Within PBE+D3, tetragonal F4MgZn (space group I4_1/amd) (at 5 GPa) is found to have a cell volume per atom of 10 Å3/atom.
orthorhombic Cr4Si5Tb2 (space group Ibam) was studied in PBE, where its cell volume per atom equals 15 Å3/atom.